{"formula": "amorphous In-Ga-Zn-O (In:Ga:Zn = 3:2:1)", "case": "O atom (bonded to 2 In and 2 Ga; 3.76 Å from the defect) at interstitial H (charge +1; as a hydroxyl; nearest metals In at 2.5 Å, Zn at 2.5 Å, Zn at 2.8 Å, In at 2.9 Å and In at 3.0 Å)", "xc": "LAK on r2SCAN geometries", "remark": "such values missed their lab check; a learned potential made the glass", "quadrupole coupling C_Q of ¹⁷O [MHz]": 2.62}
{"formula": "amorphous Ga2O3", "case": "O atom (bonded to 3 Ga; 2.65 Å from the defect) at an O vacancy (charge +2; the missing O was bonded to 3 Ga; nearest metals Ga at 1.8 Å, Ga at 2.1 Å, Ga at 2.4 Å, Ga at 2.8 Å and Ga at 3.3 Å)", "xc": "LAK on r2SCAN geometries", "remark": "such values missed their lab check; a learned potential made the glass; the structure isn't a minimum in HSE06; includes a lasting rearrangement of the glass", "quadrupole coupling C_Q of ¹⁷O [MHz]": 4.54}
{"formula": "amorphous ternary oxide containing gallium and zinc in a mole ratio of 1 to 1", "case": "O atom (bonded to 2 Ga and 1 Zn at 1.82 to 2.06 Å), undefected host, quenched structure no. 3", "xc": "r2SCAN with semicore states", "remark": "such values missed their lab check; a learned potential made the glass", "quadrupole coupling C_Q of ¹⁷O [MHz]": 5.38}
{"formula": "amorphous ternary oxide containing gallium and zinc in a mole ratio of 5 to 1", "case": "O atom (bonded to 3 Ga; 2.89 Å from the defect) at an O vacancy holding one H (charge -1; as H on metal; the missing O was bonded to 3 Ga and 1 Zn; nearest metals Ga at 1.6 Å, Ga at 1.7 Å, Ga at 2.3 Å, Zn at 2.6 Å and Ga at 3.4 Å)", "xc": "r2SCAN", "remark": "such values missed their lab check; a learned potential made the glass; metals trap two of the electrons", "quadrupole coupling C_Q of ¹⁷O [MHz]": 4.01, "field-gradient asymmetry η": 0.41}
{"formula": "amorphous ternary oxide containing indium and zinc in a mole ratio of 1 to 2", "case": "O atom (bonded to 3 In and 1 Zn; 3.06 Å from the defect) at two interstitial H from a split H2 (charge 0; as one H on metal and a hydroxyl; the metals nearest to either H are Zn at 1.6 Å, Zn at 2.4 Å, Zn at 2.4 Å, Zn at 2.5 Å and In at 2.6 Å)", "xc": "HSE06 on r2SCAN geometries", "remark": "such values missed their lab check; a learned potential made the glass", "quadrupole coupling C_Q of ¹⁷O [MHz]": 2.77}
{"formula": "amorphous In-Ga-Zn-O (In:Ga:Zn = 2:3:1)", "case": "O atom (bonded to 3 Ga; 2.98 Å from the defect) at an O vacancy (charge 0; the missing O was bonded to 1 In and 2 Ga; nearest metals Ga at 1.7 Å, Ga at 1.8 Å, In at 2.6 Å, In at 3.2 Å and Zn at 3.5 Å)", "xc": "LAK on r2SCAN geometries", "remark": "such values missed their lab check; a learned potential made the glass", "quadrupole coupling C_Q of ¹⁷O [MHz]": 4.12}
{"formula": "amorphous ternary oxide containing indium and gallium in a mole ratio of 1 to 5", "case": "O atom (bonded to 2 In and 1 Ga; 3.99 Å from the defect) at interstitial H (charge -1; as H on metal; nearest metals Ga at 1.5 Å, In at 2.3 Å, Ga at 2.3 Å, Ga at 3.5 Å and Ga at 3.5 Å)", "xc": "HSE06 on r2SCAN geometries", "remark": "such values missed their lab check; a learned potential made the glass; usually not the lowest form at this charge; includes a lasting rearrangement of the glass", "quadrupole coupling C_Q of ¹⁷O [MHz]": 4.10}
{"formula": "amorphous ternary oxide containing gallium and zinc in a mole ratio of 2 to 1", "case": "O atom (bonded to 2 Ga and 1 Zn; 3.90 Å from the defect) at an O vacancy (charge 0; the missing O was bonded to 2 Ga and 1 Zn; nearest metals Ga at 1.5 Å, Ga at 1.6 Å, Zn at 2.4 Å, Zn at 3.1 Å and Ga at 3.2 Å)", "xc": "LAK on r2SCAN geometries", "remark": "such values missed their lab check; a learned potential made the glass", "quadrupole coupling C_Q of ¹⁷O [MHz]": 5.34}
{"formula": "amorphous ternary oxide containing indium and zinc in a mole ratio of 1 to 3", "case": "O atom (bonded to 1 In and 3 Zn; 3.69 Å from the defect) at an O vacancy (charge 0; the missing O was bonded to 2 In and 2 Zn; nearest metals Zn at 1.8 Å, In at 2.2 Å, In at 2.2 Å, Zn at 2.4 Å and Zn at 3.1 Å)", "xc": "LAK on r2SCAN geometries", "remark": "such values missed their lab check; a learned potential made the glass; it may ionize in a larger cell", "quadrupole coupling C_Q of ¹⁷O [MHz]": -2.45}
{"formula": "amorphous In-Ga-Zn-O (In:Ga:Zn = 3:1:1)", "case": "O atom (bonded to 2 In and 2 Ga at 1.85 to 2.33 Å), undefected host, quenched structure no. 8", "xc": "r2SCAN with semicore states", "remark": "such values missed their lab check; a learned potential made the glass", "quadrupole coupling C_Q of ¹⁷O [MHz]": 1.98}
{"formula": "amorphous In-Ga-Zn-O (In:Ga:Zn = 1:1:2)", "case": "O atom (bonded to 1 Ga and 3 Zn at 1.86 to 2.00 Å), undefected host, quenched structure no. 7", "xc": "r2SCAN with semicore states", "remark": "such values missed their lab check; a learned potential made the glass", "quadrupole coupling C_Q of ¹⁷O [MHz]": 1.65}
{"formula": "amorphous ternary oxide containing indium and zinc in a mole ratio of 5 to 1", "case": "O atom (bonded to 4 In at 2.13 to 2.28 Å), undefected host, quenched structure no. 3", "xc": "LAK on r2SCAN geometries", "remark": "such values missed their lab check; a learned potential made the glass", "quadrupole coupling C_Q of ¹⁷O [MHz]": 3.33}
{"formula": "amorphous ternary oxide containing indium and gallium in a mole ratio of 1 to 2", "case": "O atom (bonded to 3 In; 3.58 Å from the defect) at an O vacancy (charge +2; the missing O was bonded to 2 In and 2 Ga; nearest metals Ga at 2.3 Å, In at 2.4 Å, Ga at 2.4 Å, In at 2.4 Å and Ga at 3.3 Å)", "xc": "r2SCAN", "remark": "such values missed their lab check; a learned potential made the glass", "quadrupole coupling C_Q of ¹⁷O [MHz]": 5.93, "field-gradient asymmetry η": 0.43}
{"formula": "amorphous ternary oxide containing indium and gallium in a mole ratio of 3 to 1", "case": "O atom (bonded to 2 In and 1 Ga; 4.00 Å from the defect) at an O vacancy (charge +2; the missing O was bonded to 2 In and 1 Ga; nearest metals In at 2.3 Å, Ga at 2.3 Å, In at 2.4 Å, Ga at 3.2 Å and In at 3.4 Å)", "xc": "HSE06 on r2SCAN geometries", "remark": "such values missed their lab check; a learned potential made the glass; includes a lasting rearrangement of the glass", "quadrupole coupling C_Q of ¹⁷O [MHz]": 5.54}
{"formula": "amorphous In-Ga-Zn-O (In:Ga:Zn = 1:3:2)", "case": "O atom (bonded to 1 In and 2 Zn; 3.27 Å from the defect) at an O vacancy (charge +2; the missing O was bonded to 2 In, 1 Ga and 1 Zn; nearest metals Zn at 2.2 Å, In at 2.3 Å, In at 2.3 Å, Ga at 2.9 Å and Ga at 3.2 Å)", "xc": "HSE06 on r2SCAN geometries", "remark": "such values missed their lab check; a learned potential made the glass", "quadrupole coupling C_Q of ¹⁷O [MHz]": 6.21}
{"formula": "amorphous-phase In2O3", "case": "O atom (bonded to 4 In; 2.87 Å from the defect) at interstitial H (charge -1; as H on metal; nearest metals In at 2.1 Å, In at 2.2 Å, In at 2.4 Å, In at 2.5 Å and In at 3.2 Å)", "xc": "HSE06 on r2SCAN geometries", "remark": "such values missed their lab check; a learned potential made the glass; usually not the lowest form at this charge; includes a lasting rearrangement of the glass", "quadrupole coupling C_Q of ¹⁷O [MHz]": -3.29}
{"formula": "amorphous In-Ga-Zn-O (In:Ga:Zn = 2:1:3)", "case": "O atom (bonded to 1 In, 1 Ga and 2 Zn; 2.54 Å from the defect) at interstitial H (charge -1; as H on metal; nearest metals Zn at 1.7 Å, Zn at 1.7 Å, Zn at 2.6 Å, Zn at 2.7 Å and Zn at 3.0 Å)", "xc": "LAK on r2SCAN geometries", "remark": "such values missed their lab check; a learned potential made the glass; usually not the lowest form at this charge; includes a lasting rearrangement of the glass", "quadrupole coupling C_Q of ¹⁷O [MHz]": -2.60}
{"formula": "a-InGaZnO4 obtained at a quenching rate of 270 K ps⁻¹", "case": "O atom (bonded to 2 In and 2 Zn; 3.89 Å from the defect) at two interstitial H from a split H2 (charge 0; as one H on metal and a hydroxyl; the metals nearest to either H are Zn at 1.7 Å, In at 2.1 Å, Zn at 2.5 Å, Zn at 2.5 Å and In at 2.7 Å)", "xc": "HSE06 on r2SCAN geometries", "remark": "such values missed their lab check; a learned potential made the glass", "quadrupole coupling C_Q of ¹⁷O [MHz]": 4.19}
{"formula": "amorphous ternary oxide containing gallium and zinc in a mole ratio of 1 to 2", "case": "O atom (bonded to 2 Ga and 1 Zn at 1.81 to 1.89 Å), undefected host, quenched structure no. 7", "xc": "LAK on r2SCAN geometries", "remark": "such values missed their lab check; a learned potential made the glass", "quadrupole coupling C_Q of ¹⁷O [MHz]": 4.61}
{"formula": "amorphous In-Ga-Zn oxide (In:Ga:Zn = 1:1:4)", "case": "O atom (bonded to 2 In and 2 Zn at 2.05 to 2.16 Å), defect-free, quenched sample 5", "xc": "LAK on r2SCAN geometries", "remark": "such values missed their lab check; a learned potential made the glass", "quadrupole coupling C_Q of ¹⁷O [MHz]": 2.47}
{"formula": "amorphous Ga-Zn oxide (Ga:Zn = 1:5)", "case": "O atom (bonded to 1 Ga and 3 Zn at 1.83 to 2.34 Å), defect-free, quenched sample 4", "xc": "LAK on r2SCAN geometries", "remark": "such values missed their lab check; a learned potential made the glass", "quadrupole coupling C_Q of ¹⁷O [MHz]": 3.29}
{"formula": "amorphous In-Ga-Zn-O (In:Ga:Zn = 4:1:1)", "case": "O atom (bonded to 2 In, 1 Ga and 1 Zn at 1.86 to 2.39 Å), undefected host, quenched structure no. 7", "xc": "LAK on r2SCAN geometries", "remark": "such values missed their lab check; a learned potential made the glass", "quadrupole coupling C_Q of ¹⁷O [MHz]": 3.34}
{"formula": "amorphous In-Ga-Zn-O (In:Ga:Zn = 10:1:1)", "case": "O atom (bonded to 4 In at 2.17 to 2.28 Å), undefected host, quenched structure no. 6", "xc": "LAK on r2SCAN geometries", "remark": "such values missed their lab check; a learned potential made the glass", "quadrupole coupling C_Q of ¹⁷O [MHz]": -1.90}
{"formula": "amorphous ternary oxide containing indium and gallium in a mole ratio of 2 to 1", "case": "O atom (bonded to 2 In and 1 Ga; 3.13 Å from the defect) at interstitial H (charge -1; as a hydroxyl; nearest metals In at 2.6 Å, In at 2.6 Å, In at 2.6 Å, Ga at 2.8 Å and In at 2.9 Å)", "xc": "LAK on r2SCAN geometries", "remark": "such values missed their lab check; a learned potential made the glass; it may ionize in a larger cell; metals trap two of the electrons, and in HSE06 such forms are almost never as stable as charge +1", "quadrupole coupling C_Q of ¹⁷O [MHz]": 4.39}
{"formula": "amorphous ternary oxide containing indium and zinc in a mole ratio of 1 to 5", "case": "O atom (bonded to 1 In and 4 Zn; 3.49 Å from the defect) at interstitial H (charge +1; as a hydroxyl; nearest metals Zn at 2.2 Å, Zn at 2.3 Å, Zn at 2.5 Å, Zn at 2.8 Å and Zn at 2.9 Å)", "xc": "r2SCAN", "remark": "such values missed their lab check; a learned potential made the glass; the sign means little, as η is near 1", "quadrupole coupling C_Q of ¹⁷O [MHz]": -2.90, "field-gradient asymmetry η": 0.98}
{"formula": "amorphous In-Ga-Zn-O (In:Ga:Zn = 5:1:6)", "case": "O atom (bonded to 3 In and 1 Zn; 3.23 Å from the defect) at an O vacancy holding one H (charge -1; as H on metal; the missing O was bonded to 4 Zn; nearest metals Zn at 1.8 Å, Zn at 1.9 Å, Zn at 2.1 Å, Zn at 2.1 Å and Ga at 3.5 Å)", "xc": "r2SCAN", "remark": "such values missed their lab check; a learned potential made the glass; it may ionize in a larger cell; metals trap two of the electrons, and in HSE06 such forms are almost never as stable as charge +1; the sign means little, as η is near 1", "quadrupole coupling C_Q of ¹⁷O [MHz]": 1.51, "field-gradient asymmetry η": 0.91}
{"formula": "amorphous In-Ga-Zn-O (In:Ga:Zn = 1:3:6)", "case": "O atom (bonded to 1 In and 2 Ga; 3.20 Å from the defect) at an O vacancy (charge 0; the missing O was bonded to 1 Ga and 3 Zn; nearest metals Ga at 1.6 Å, Zn at 1.7 Å, Zn at 1.8 Å, Zn at 2.7 Å and Zn at 3.0 Å)", "xc": "r2SCAN", "remark": "such values missed their lab check; a learned potential made the glass", "quadrupole coupling C_Q of ¹⁷O [MHz]": 4.98, "field-gradient asymmetry η": 0.28}
{"formula": "amorphous ternary oxide containing indium and zinc in a mole ratio of 2 to 1", "case": "O atom (bonded to 3 In and 1 Zn; 3.81 Å from the defect) at two interstitial H from a split H2 (charge 0; as one H on metal and a hydroxyl; the metals nearest to either H are Zn at 1.6 Å, Zn at 1.7 Å, In at 2.6 Å, Zn at 2.6 Å and In at 2.6 Å)", "xc": "HSE06 on r2SCAN geometries", "remark": "such values missed their lab check; a learned potential made the glass", "quadrupole coupling C_Q of ¹⁷O [MHz]": -2.82}
{"formula": "amorphous In-Ga-Zn-O (In:Ga:Zn = 2:1:2)", "case": "O atom (bonded to 3 In and 1 Zn; 3.47 Å from the defect) at an O vacancy with one H 3.2 Å away (charge -1; as H on metal; the missing O was bonded to 1 In, 1 Ga and 2 Zn; the metals nearest to the vacant site are Ga at 1.5 Å, In at 1.9 Å, Zn at 2.2 Å, In at 3.0 Å and In at 3.6 Å)", "xc": "r2SCAN", "remark": "such values missed their lab check; a learned potential made the glass; metals trap two of the electrons, and in HSE06 such forms are almost never as stable as charge +1", "quadrupole coupling C_Q of ¹⁷O [MHz]": -2.06, "field-gradient asymmetry η": 0.31}
{"formula": "amorphous In-Ga-Zn oxide (In:Ga:Zn = 1:2:1)", "case": "O atom (bonded to 2 In, 1 Ga and 1 Zn; to 1 In, 1 Ga and 1 Zn without the defect; 2.58 Å from the defect) at an O vacancy with two H 2.2 and 4.7 Å away (charge +2; as one H on metal and a hydroxyl; the missing O was bonded to 2 In, 1 Ga and 1 Zn; the metals nearest to the vacant site are Zn at 2.0 Å, Ga at 2.1 Å, In at 2.5 Å, In at 2.9 Å and Ga at 3.2 Å)", "xc": "HSE06 on r2SCAN geometries", "remark": "such values missed their lab check; a learned potential made the glass", "quadrupole coupling C_Q of ¹⁷O [MHz]": 1.73}
{"formula": "amorphous In-Ga oxide (In:Ga = 1:1)", "case": "O atom (bonded to 2 In and 1 Ga; 3.20 Å from the defect) at interstitial H (charge +1; as a hydroxyl; nearest metals In at 2.6 Å, In at 2.6 Å, In at 3.0 Å, In at 3.4 Å and In at 3.4 Å)", "xc": "r2SCAN", "remark": "such values missed their lab check; a learned potential made the glass", "quadrupole coupling C_Q of ¹⁷O [MHz]": 5.46, "field-gradient asymmetry η": 0.09}